According to DFT (PBEsol), tetragonal TaAg (P4/nmm) has a density of states within about 0.2 eV of the Fermi level of 0.823 states/eV per atom and a mean Fermi velocity of 4.003 10⁵ m/s.
At the DFT (PBEsol) level, tetragonal LaAgPb5 (P4/mmm) ((001) in-plane biaxial strain of +1.5%) shows a density of states within about 0.2 eV of the Fermi level of 0.447 states/eV per atom and a mean in-plane stress, positive in tension of 0.573 GPa.
According to DFT (PBEsol), tetragonal Li2SrGa2 (I4/mmm) has a density of states within about 0.2 eV of the Fermi level of 0.311 states/eV per atom, a shear modulus (Hill average) of 19.11 GPa, a Young's modulus (Hill average) of 47.87 GPa, an elastic constant C11 of 81.93 GPa, an elastic constant C12 of -5.94 GPa and an elastic constant C13 of 19.11 GPa.
According to DFT (PBEsol), Ta2NbC2Si (I4mm) has a density of states within about 0.2 eV of the Fermi level of 0.289 states/eV per atom, a Drude plasma energy (mean over directions) of 2.797 eV, a Drude plasma energy (in the basal plane) of 3.311 eV, a Drude plasma energy (along c) of 1.240 eV, a resistivity times mean free path, ρλ (mean over directions) of 25.60 10⁻¹⁶ Ω m² and a resistivity times mean free path, ρλ (in the basal plane) of 19.47 10⁻¹⁶ Ω m².
According to r2SCAN meta-GGA, trigonal NbSSe (P-3m1) has a density of states within about 0.2 eV of the Fermi level of 0.878 states/eV per atom.
According to r2SCAN meta-GGA, Cd3ZnTe4 (Cmmm) has a density of states within about 0.2 eV of the Fermi level of 0.215 states/eV per atom.
At the r2SCAN meta-GGA level, InTe-II (-3% strain applied along the [001] axis) shows a density of states within about 0.2 eV of the Fermi level of 0.460 states/eV per atom, a mean Fermi velocity of 9.307 10⁵ m/s and a uniaxial stress, positive in tension of -2.440 GPa.
According to DFT (PBEsol), hexagonal Nb3MoN4 (P-6m2) has a density of states within about 0.2 eV of the Fermi level of 0.273 states/eV per atom.
At the DFT-LDA level, SrCuO2 (Cmcm) shows a density of states within about 0.2 eV of the Fermi level of 0.166 states/eV per atom.
At the DFT (PBE) level, tetragonal W4ZrN5 (I4/m) (at p = 3 GPa) shows a density of states within about 0.2 eV of the Fermi level of 0.349 states/eV per atom.
At the DFT (PBEsol) level, B2 AlRu (Pm-3m) shows a density of states within about 0.2 eV of the Fermi level of 0.790 states/eV per atom, a mean Fermi velocity of 5.593 10⁵ m/s, a Drude plasma energy (mean over directions) of 7.867 eV and a resistivity times mean free path, ρλ (mean over directions) of 5.531 10⁻¹⁶ Ω m².
At the TPSS level, trigonal AuBiAsF (P3m1) (remark: doubtful: the cell's symmetry or starting geometry may have kept it from a lower structure) shows a density of states within about 0.2 eV of the Fermi level of 0.523 states/eV per atom and a mean Fermi velocity of 5.412 10⁵ m/s.
At the SCAN level, AlB2-type NbB2 (P6/mmm) shows a density of states within about 0.2 eV of the Fermi level of 0.333 states/eV per atom and a mean Fermi velocity of 8.427 10⁵ m/s.
According to DFT (PBE), trigonal HgSiBi2 (P3m1) has a density of states within about 0.2 eV of the Fermi level of 0.517 states/eV per atom and a mean Fermi velocity of 4.516 10⁵ m/s.
According to DFT (PBE), tetragonal La2Pd2Bi (P4/mbm) has a density of states within about 0.2 eV of the Fermi level of 0.671 states/eV per atom.
According to DFT (PBE), hexagonal W2BSi (P-6m2) (using the W2CSi cell parameters) has a density of states within about 0.2 eV of the Fermi level of 0.677 states/eV per atom and a mean Fermi velocity of 3.635 10⁵ m/s.
According to PBE+D4, orthorhombic LaSbN2Br2 (Pmm2) (remark: doubtful: the average over energy may be far from the value at the Fermi level itself, and can even change the other way) has a density of states within about 0.2 eV of the Fermi level of 0.294 states/eV per atom.
According to DFT (PBEsol), monoclinic Ag5CuSb2 (Pm) has a density of states within about 0.2 eV of the Fermi level of 0.242 states/eV per atom.
According to rev-vdW-DF2, a 2D slab of TiGePTe2 (in-plane ε_xx = ε_yy = +2%) has a density of states within about 0.2 eV of the Fermi level of 0.444 states/eV per atom, an energy relative to the unstrained cell of 5.729 meV/atom and a mean in-plane stress, positive in tension of 1.712 N/m.
According to DFT (PBE), tetragonal Ta2MoC3 (I4/mmm) (uniaxial strain ∥ [100]: -3%, transverse dimensions constant) has a density of states within about 0.2 eV of the Fermi level of 0.374 states/eV per atom, an energy relative to the unstrained cell of 19.89 meV/atom and a uniaxial stress, positive in tension of -20.03 GPa.
According to PBE+D3(BJ), monoclinic S (C2/m) (remark: doubtful) has a density of states within about 0.2 eV of the Fermi level of 0.397 states/eV per atom.
According to r2SCAN meta-GGA, hexagonal AgIn3 (P-6m2) has a density of states within about 0.2 eV of the Fermi level of 0.418 states/eV per atom and a mean Fermi velocity of 10.33 10⁵ m/s.
At the LDA (VWN) level, Mn2SeTe (P4mm) shows a density of states within about 0.2 eV of the Fermi level of 0.705 states/eV per atom, a mean Fermi velocity of 2.572 10⁵ m/s, a spin polarisation near the Fermi level of 45.54 % and a largest spin moment on one atom of 1.491 μB.
According to DFT (PBEsol), half-Heusler NbCoSb ((001) in-plane biaxial strain of +2.4%) (remark: doubtful: the average over energy may be far from the value at the Fermi level itself, and can even change the other way) has a density of states within about 0.2 eV of the Fermi level of 1.577 states/eV per atom.